Computed values

compound; theory; H-H distance in the transition state (breaking bond) [Å]; H-Cl distance in the transition state (forming bond) [Å]; magnitude of the transition state's imaginary frequency (rigid slab) [cm-1]; net Bader charge on the adsorbate in the transition state [e]; zero-point correction to the forward barrier [eV]
H2* + Cl* → HCl* + H* on RhAl (110), mixed Al–Rh terminated surface; rev-vdW-DF2; 1.25; 1.46; 450; -0.34; -0.09